DFT results

Task: estimate the HSE06 result for ordered Ni2Sn0.5Si0.5O4 (space group F-43m).
Answer: max. Γ phonon freq. (computed cell) 790.9 1/cm, maximum spin magnetic moment on a single atom 1.733 μB and mixing enthalpy with respect to Fd-3m Ni2SiO4 and Fd-3m Ni2SnO4 21.24 meV per atom

Q: What does r2SCAN give for MgPb2SnS4 (magnesium lead tin sulfide) (space group P2/m)?
A: The max. Γ phonon freq. (computed cell) is 248.8 1/cm.

Q: What does HSE06 give for ordered Sr1.5Ca1.5Ga2As4 (space group C2)?
A: The max. Γ phonon freq. (computed cell) is 254.0 1/cm and the mixing enthalpy with respect to C2/c Ca3Ga2As4 and C2/c Sr3Ga2As4 is 5.931 meV per atom.

Task: estimate the PET-MAD-S 1.6 (machine-learned potential) result for AuAgIn3Sn intermetallic (space group Pmm2).
Answer: max. Γ phonon freq. (computed cell) 145.3 1/cm and mixing enthalpy with respect to P4/mmm AuAgIn4 and P4/mmm AuAgSn4 -9.704 meV per atom

Q: What does r2SCAN give for Ba3Y4O9 (space group R3)?
A: The max. Γ phonon freq. (computed cell) is 655.9 1/cm.

Q: What does r2SCAN+D3(BJ) give for Na2LiTlI4 (space group Cmmm)?
A: The max. Γ phonon freq. (computed cell) is 198.7 1/cm.

Task: estimate the HSE06+D3(BJ) result for SrH2SeS (space group P3m1).
Answer: max. Γ phonon freq. (computed cell) 2697 1/cm and mixing enthalpy with respect to P-3m1 SrH2S2 and P-3m1 SrH2Se2 0.903 meV per atom

Task: estimate the PBEsol result for Rb2HOCl (space group P21/m).
Answer: max. Γ phonon freq. (computed cell) 3652 1/cm